Simulation summary

Formula & Space group & Case & Theory & Remark & Result \\
\hline
HfMoFe2Sb2 & R3m & (11-20) surface, 4.2 Å film & PBEsol & doubtful & γ$_{surf}$ 2.02 J/m2 \\
monoclinic Al$_5$In & P2/m, monoclinic & - & PBE & - & N(E) within ~0.4 eV of E$_F$ 0.383 states/eV per atom \\
tetragonal ZnCd$_2$MgTe$_4$ & I-4, tetragonal & - & PBE+D3(BJ) & - & isotropic shear modulus μ (Hill approximation) 11.57 GPa; E$_{VRH}$ 31.59 GPa; elastic tensor component C$_{11}$ 49.63 GPa; elastic tensor component C$_{12}$ 37.13 GPa; elastic tensor component C$_{13}$ 33.17 GPa; elastic tensor component C$_{33}$ 45.98 GPa \\
InF3 & R-3c & Sn substituting for In, 1 in 8 & PBE & doubtful & average distance from the impurity site to the 6 nearest atoms 2.098 Å \\
Zr2NbMn8Al & P3m1 & - & r²SCAN & - & calculated band gap E$_g$ 0.00 eV \\
ε-Bi$_2$O$_3$(001) surface & - & 5.6 Å slab & PBE & doubtful: it includes the strain energy of another functional's geometry & γ$_{surf}$ 0.74 J/m2 \\
trigonal Hg$_8$ZnS$_3$Te$_6$ & P31m, trigonal & - & Stillinger-Weber (force field) & - & bulk modulus B$_0$ 51 GPa \\
rhombohedral Pb$_2$SSe & R-3m, rhombohedral & Pb$_{\mathrm{i}}$[0], 28-atom cell, μ$_i$ = μ$_i$(pure element) & r²SCAN & - & energy of formation 2.70 eV \\